{"compound": "pyrochlore indium disilicate", "system": "hydrogen at an interstitial site (H_i)", "method": "derived from HSE06, and from a hydrogen-like model (on r²SCAN's band mass), and from the study of a defect (r²SCAN, against HSE06's band edges)", "defect formation energy of hydrogen in the +1 charge state at the hydrogen donor transition level [eV]": 2.55}
{"compound": "BaTm2O4", "space_group": "Pnma", "system": "hydrogen at an interstitial site (H_i)", "method": "derived from HSE06, and from the study of a defect (r²SCAN, against HSE06's band edges)", "remark": "4f levels left out", "defect formation energy of hydrogen in the +1 charge state at the hydrogen donor transition level [eV]": 2.04}
{"compound": "Mg2ZnO3", "space_group": "I4/mmm", "system": "hydrogen at an interstitial site (H_i)", "method": "derived from HSE06, and from the study of a defect (r²SCAN, against HSE06's band edges, with one trapped carrier's self-interaction removed), and from the study of a defect (r²SCAN, against HSE06's band edges)", "defect formation energy of hydrogen in the +1 charge state at the hydrogen donor transition level [eV]": 3.51}
{"compound": "NaGa5O8", "space_group": "P4_332", "system": "hydrogen at an interstitial site (H_i)", "method": "derived from HSE06, and from the study of a defect (r²SCAN, against HSE06's band edges)", "defect formation energy of hydrogen in the +1 charge state at the hydrogen donor transition level [eV]": 2.31}
{"compound": "cubic indium(III) oxide", "system": "hydrogen at an interstitial site (H_i)", "method": "derived from HSE06, and from a hydrogen-like model (on r²SCAN's band mass), and from the study of a defect (r²SCAN, against HSE06's band edges)", "defect formation energy of hydrogen in the +1 charge state at the hydrogen donor transition level [eV]": 0.81}
{"compound": "scandium tungstate", "space_group": "Pbcn", "system": "hydrogen at an interstitial site (H_i)", "method": "derived from HSE06, and from the study of a defect (r²SCAN, against HSE06's band edges)", "defect formation energy of hydrogen in the +1 charge state at the hydrogen donor transition level [eV]": 2.06}
{"compound": "InAlO3", "space_group": "Pnma", "system": "hydrogen at an interstitial site (H_i)", "method": "derived from HSE06, and from a hydrogen-like model (on r²SCAN's band mass), and from the study of a defect (r²SCAN, against HSE06's band edges)", "defect formation energy of hydrogen in the +1 charge state at the hydrogen donor transition level [eV]": 1.91}
{"compound": "tetragonal LaVO4", "space_group": "I41/amd", "system": "interstitial H", "method": "derived from HSE06, and from the study of a defect (r²SCAN, against HSE06's band edges)", "defect formation energy of hydrogen in the +1 charge state at the hydrogen donor transition level [eV]": 1.41}
{"compound": "calcium metaniobate", "space_group": "Pnma", "system": "hydrogen at an interstitial site (H_i)", "method": "derived from HSE06, and from the study of a defect (r²SCAN, against HSE06's band edges, with one trapped carrier's self-interaction removed), and from the study of a defect (r²SCAN, against HSE06's band edges)", "defect formation energy of hydrogen in the +1 charge state at the hydrogen donor transition level [eV]": 1.25}
{"compound": "Y3TaO7", "space_group": "C222_1", "system": "hydrogen at an interstitial site (H_i)", "method": "derived from HSE06, and from the study of a defect (r²SCAN, against HSE06's band edges)", "defect formation energy of hydrogen in the +1 charge state at the hydrogen donor transition level [eV]": 1.44}
{"compound": "ZrTa2O7", "space_group": "Cm", "system": "hydrogen at an interstitial site (H_i)", "method": "derived from HSE06, and from the study of a defect (r²SCAN, against HSE06's band edges)", "defect formation energy of hydrogen in the +1 charge state at the hydrogen donor transition level [eV]": 1.69}
{"compound": "ferroelectric lithium niobate", "space_group": "R3c", "system": "hydrogen at an interstitial site (H_i)", "method": "derived from HSE06, and from the study of a defect (r²SCAN, against HSE06's band edges, with one trapped carrier's self-interaction removed), and from the study of a defect (r²SCAN, against HSE06's band edges)", "defect formation energy of hydrogen in the +1 charge state at the hydrogen donor transition level [eV]": 1.71}
{"compound": "ordered Ga1.5Al0.5O3", "space_group": "Cm", "system": "hydrogen at an interstitial site (H_i)", "method": "derived from HSE06, and from the study of a defect (r²SCAN, against HSE06's band edges)", "defect formation energy of hydrogen in the +1 charge state at the hydrogen donor transition level [eV]": 2.17}
{"compound": "NaGaGeO4", "space_group": "I-4", "system": "hydrogen at an interstitial site (H_i)", "method": "derived from HSE06, and from the study of a defect (r²SCAN, against HSE06's band edges, with one trapped carrier's self-interaction removed), and from the study of a defect (r²SCAN, against HSE06's band edges)", "defect formation energy of hydrogen in the +1 charge state at the hydrogen donor transition level [eV]": 1.68}
{"compound": "lanthanum beryllate", "space_group": "C2/c", "system": "hydrogen at an interstitial site (H_i)", "method": "derived from HSE06, and from the study of a defect (r²SCAN, against HSE06's band edges)", "defect formation energy of hydrogen in the +1 charge state at the hydrogen donor transition level [eV]": 1.72}
{"compound": "orthorhombic SmInO3", "system": "hydrogen at an interstitial site (H_i)", "method": "derived from HSE06, and from the study of a defect (r²SCAN, against HSE06's band edges)", "remark": "4f levels left out", "defect formation energy of hydrogen in the +1 charge state at the hydrogen donor transition level [eV]": 2.25}